Calculated properties

- cobalt chromium arsenide CoCrAs₂ [Pmn2₁]: r²SCAN N(E) within ~0.4 eV of E_F 0.424 states/eV per atom, spin polarisation near the Fermi level 29.34 %, maximum site-projected spin moment 2.715 μ_B
- Zr₂PdAu intermetallic [P4/mmm], neutral gold-on-palladium antisite (AuPd), 32-atom supercell, referenced to the pure elements: SevenNet-l3i5 (machine-learned potential) defect formation energy 0.19 eV
- nickel vanadium oxide Ni₂V₂O₇ [C2/m], chlorine dopant on an oxygen site (Cl_O) (2-fold site), 1/21 substitution: GGA-PBEsol total spin magnetic moment of the cell 11 μ_B, maximum site-projected spin moment 1.464 μ_B
- rhodium cobalt phosphide RhCoP [P4/nmm], (101) facet, film 9.0 angstroms in thickness: GGA-PBEsol N(E) within ~0.2 eV of E_F 0.976 states/eV per atom, spin polarisation near the Fermi level -12.19 %, maximum site-projected spin moment 0.761 μ_B
- TlAgMnSnBr6 [R3]: LDA harmonic average of the effective mass of holes over crystal directions 0.742 m_0, maximum site-projected spin moment 4.183 μ_B, E_MAE (easy axis > 0) -0.014 meV per atom, magnetocrystalline anisotropy energy per unit volume (positive values favor an easy axis) -0.078 MJ/m³, atomic orbital magnetic moment (most magnetic element) 0.020 μ_B
- PtPd3Ag2 [P21/m], (100) surface, 7.9 Å film: r²SCAN N(E) within ~0.2 eV of E_F 0.968 states/eV per atom
- MnP-type PdSi, lithium dopant on a palladium site (LiPd), 1/16 substitution: r²SCAN substitution energy E_sub 1.18 eV
- VSiO3 [C2/c], (001) surface, 5.0 Å film: GGA-PBEsol (remark: not the ground state) magnetic moment 0.40 μB/atom
- Sc3Hf3MnBi2 [P-62m], neutral Bi vacancy, 27-atom cell: HSE N(E) within ~0.4 eV of E_F 0.506 states/eV per atom, spin polarisation near the Fermi level 32.99 %, total spin magnetic moment of the cell 8.262 μ_B, maximum site-projected spin moment 3.179 μ_B
- calcium platinum palladium boride CaPt₃PdB [P6/mmm], indium dopant on a palladium site (InPd), 1/6 substitution: HSE N(E) within ~0.4 eV of E_F 0.271 states/eV per atom
- BaAg2Al2 [P4/nmm], (100) surface, 4.6 Å film: GGA-PBEsol N(E) within ~0.2 eV of E_F 0.664 states/eV per atom
- Zr₄PtGa intermetallic [I422], yttrium dopant on a zirconium site (YZr), 1/16 substitution: r²SCAN N(E) within ~0.4 eV of E_F 1.017 states/eV per atom
- titanium palladium phosphide TiPdP [Pnma], (001) facet, film 14.6 angstroms in thickness: r²SCAN N(E) within ~0.2 eV of E_F 0.812 states/eV per atom
- Si7CGe6 [R3], Al substituting for Si (site 3 of 3), 1 in 14: r²SCAN substitution energy E_sub 0.70 eV
- SrMg₂Zn₂In₂ intermetallic [R3̄m], neutral vacant strontium site (VSr), simulation box of 49 atoms: r²SCAN N(E) within ~0.4 eV of E_F 0.287 states/eV per atom
- NaSrBO3 [C2/m]: HSE calculated bandgap energy 5.54 eV
- AgSeF5 [Cc], neutral Se-on-Ag antisite, 28-atom cell: PBEsol+D3(BJ) calculated largest energy gap near the Fermi level 1.698 eV, calculated E_LUMO − E_HOMO 0.987 eV
- V2Sn [I4/mmm]: HSE calculated bandgap energy 0.00 eV
- Al6PAs5 [Cm], (010) surface, 18.0 Å film: LDA calculated bandgap energy 0.88 eV
- sodium lithium platinum oxide Na₂Li₂PtO₄ [Cm]: r²SCAN (remark: doubtful: a missing or small moment may come from starting with too little spin, or none) N(E) within ~0.4 eV of E_F 0.717 states/eV per atom
- MgZn2WN4 [I-42m], (100) surface, 11.7 Å film: LDA electron affinity (EA) 5.73 eV
- delafossite AgInO₂ [R3̄m]: LDA calculated bandgap energy 0.27 eV [observed: band gap 1.92 eV (α, delafossite)]
- rubidium telluride Rb₂Te₅ [C2/m], (001) facet, film 15.3 angstroms in thickness: GGA-PBEsol calculated direct gap E_g,dir 0.404 eV
- KNaGdTaO5 [P4/nmm], (100) surface, 8.5 Å film: r²SCAN magnetic moment 0.78 μB/atom
- NaInSe2 [R-3m]: PBE0@PBE calculated direct gap E_g,dir 2.688 eV
- WIr intermetallic [P4/mmm], (110) facet, film 7.8 angstroms in thickness: r2SCAN+SOC surface energy γ 3.68 J m-2
- lead tin oxide Pb₃SnO₆ [R3̄], (112̄0) facet, film 5.9 angstroms in thickness: HSEsol electron affinity (EA) 3.40 eV
- Y2RuNiGa4 [Amm2], neutral H interstitial, 32-atom cell: optPBE-vdW N(E) within ~0.4 eV of E_F 0.581 states/eV per atom
- Au₈Ag intermetallic, (110)-oriented slab, ≈12-Å-thick layer, film plane {100} in the underlying cubic frame, outermost Au exchanged for Pd: r²SCAN N(E) within ~0.2 eV of E_F 0.451 states/eV per atom
- PdCu3 [P63/mmc]: HSE N(E) within ~0.2 eV of E_F 0.245 states/eV per atom
- TlPtAsO6 [P312]: r²SCAN formation energy -1.01 eV per atom
- cesium zinc indium phosphide CsZnInP₂ [C2/m], (110) facet, film 11.9 angstroms in thickness: GGA-PBEsol surface energy γ 0.51 J m-2